RuAl [Pm-3m], Bi migration by the vacancy mechanism, on Ru's site, paired with a vacancy of Ru by PBEsol on r²SCAN geometries (remark: the same calculation in r2SCAN missed its lab check; may not be converged with the cell's size; an upper bound) → Q at fixed vacancy concentration 2.26 eV
rhodium silicide [Pnma], vacancy-mediated migration of iron, Rh sublattice, paired with V_Rh, lattice parameters b < a < c by PBEsol on r²SCAN geometries (remark: the same calculation in r2SCAN missed its lab check; an upper bound) → Q at fixed vacancy concentration 2.68 eV